Simulation summary

| Crystal | Symmetry | System | Method | Remark | Result | experiment |
|---|---|---|---|---|---|---|
| Al2NiO(001) | I-4m2 | spin-paired calculation | DFT-r2SCAN | - | work function φ 6.86 eV | - |
| ZnSnN2 | Pmc21 | - | the study of doping limits (r2SCAN+rVV10, against HSE06's band edges) | - | p-type Fermi level limit above E_v 0.89 eV; upper limit of the Fermi level under n-type doping, measured down from the CBM -1.00 eV | - |
| TaSc2S6(11-26) | R-3 | - | vdW-DF-cx | - | specific surface energy 0.45 J/m2 | - |
| Na3K3Ge4O(10-10) | P63mc | - | DFT-r2SCAN | perhaps lowered by a distortion | specific surface energy 0.33 J/m2 | - |
| PrScS3 | Pnma | - | DFT-r2SCAN | - | V/N 22.6 A^3/atom | - |
| MgRhP | Pnma | - | DFT-r2SCAN | - | bulk modulus B_0 145 GPa | - |
| LiY2Mg10Si | P4/nmm | interstitial H | DFT-r2SCAN | - | E_b of one added H atom 1.11 eV; excess volume of the cell with one added H atom over the pristine cell -1.7 Å^3; net cell magnetic moment change ΔM for one added H atom -0.68 μ_B | - |
| In2MgSe2S2 | R-3m | - | DFT-r2SCAN | - | electronic part of the relative permittivity at the r²SCAN level 5.78 | - |
| PtHo | Pnma | - | DFT-r2SCAN | - | V/N 21.4 A^3/atom | - |
| Ho16Ga31Sb | Cm | - | DFT-HSE06 | - | crystallographic density D_x 8.18 g/cm³; decomposition energy (negative if stable) 25 meV atom⁻¹ | - |
| Al3GaGe4As4O24 | Cmm2 | - | DFT-r2SCAN | - | electronic part of the relative permittivity at the r²SCAN level 3.88 | - |
| Sc2O2Te | I4/mmm | - | r2SCAN+rVV10 | - | crystallographic density D_x 5.16 g/cm³; decomposition energy (negative if stable) 32 meV atom⁻¹; cohesive energy (E_coh) 6.38 eV per atom | - |
| VNa3O4 | Pmn21 | - | DFT-r2SCAN | - | self-trapping energy of the electron polaron 0.93 eV; electron polaron level below the CBM 1.98 eV; E_ST (electron localised on a metal or metalloid) 0.93 eV | - |
| NiCo(10-11) | R-3m | - | DFT-r2SCAN | - | specific surface energy 2.50 J/m2 | - |
| Mo9Al10FeO30 | P1 | - | r2SCAN+U | - | largest atomic magnetic moment 3.69 μ_B; energy gain of the FM state over the most stable alternative spin configuration -101 meV per magnetic atom | - |
| ZnPd6Zr | P4/mmm | helium in an interstitial position | DFT-r2SCAN | - | E_b of one added He atom -3.25 eV; excess volume of the cell with one added He atom over the pristine cell 10.9 Å^3; net cell magnetic moment change ΔM for one added He atom 0.00 μ_B | - |
| LaBiSb | Cmcm | - | r2SCAN+D4 | - | formation enthalpy -0.90 eV per atom | - |
| VTa2LaO9 | P21 | - | DFT-r2SCAN | - | formation enthalpy -3.13 eV per atom | - |
| TiZr3Ba8Se2S14 | C2/m | - | vdW-DF3-opt2 | - | crystallographic density D_x 4.43 g/cm³; decomposition energy (negative if stable) 9 meV atom⁻¹ | - |
| AlSiCN | P3m1 | - | DD-r2SCANH | - | theoretical E_gap 5.04 eV | - |
| Zn3Tl2F8 | C2/m | - | DFT-r2SCAN | - | formation enthalpy -2.37 eV per atom | - |
| KInSb2 | P42/mnm | - | r2SCAN+rVV10 | - | crystallographic density D_x 4.53 g/cm³; decomposition energy (negative if stable) 44 meV atom⁻¹; cohesive energy (E_coh) 2.67 eV per atom | - |
| Hf2ZrTi2Os5Ir5Al5 | C2 | (21-1) surface | DFT-r2SCAN | may be polar | specific surface energy 2.94 J/m2 | - |
| Na2SiO3 | Cmc21 | - | DFT-PBEsol | - | crystallographic density D_x 2.62 g/cm³; decomposition energy (negative if stable) -45 meV atom⁻¹ | density 2.61 g/cm³ (298 K) |